Calculated properties

## bare Ru(0001) surface, surface Ru atom (bonded to 9 Ru, and to Co of the adsorbate; level with the adsorbate-free surface's top heavy atom; one of 3 alike) beside the adsorbed product of the step Co(C5H5)(CO)* → Co(C5H5)* + CO* (earlier: CoCp(CO)2 dissociates at its bond to CO), coverage = 0.99/nm2
RPBE ΔSCF on r2SCAN+rVV10 geometries results
remark: its lab check passed, but had no case like this; not fully relaxed in its magnetic state; may be in another magnetic state; the product may have lower forms
Ru 3d5/2 BE (vs. EF, one-point calibration to experiment): 279.79 eV
Ru 3d5/2 relative binding energy (substrate line set to zero): -0.20 eV